r²SCAN predicts that PbGe12Si3 (P3m1) has a crystallographic density D_x of 5.198 g/cm^3, a nearest-neighbor distance averaged over all atoms of 2.446 Å, a unit-cell edge length a of 4.014 Å, a c of 26.63 Å and a ⟨d⟩ from the Pb site to its 4 NNs of 2.644 Å.
r²SCAN gives BaIr2BP (I4mm) a unit-cell edge length a of 3.941 Å, a c of 12.06 Å, a crystallographic density D_x of 9.993 g/cm^3 and a nearest-neighbor distance averaged over all atoms of 2.414 Å.
HSE gives tetragonal SiS2 (I-42d) (+2.25% uniaxial strain along [110]) a theoretical lowest direct band-gap energy E_dir of 4.417 eV.
GGA-PBEsol gives Sr2Zn2In2GaPb3 (C2) an electronic density of states near the Fermi level (within about 0.2 eV) of 0.344 states/eV per atom, an arithmetic mean of the Voigt and Reuss shear moduli of 12.36 GPa, a polycrystalline Young's modulus (Hill) of 33.77 GPa, a Poisson's ratio from the Hill-averaged bulk and shear moduli of 0.366, a polycrystalline longitudinal sound velocity of 2.773 km/s and a transverse sound velocity v_t of the polycrystalline aggregate of 1.275 km/s.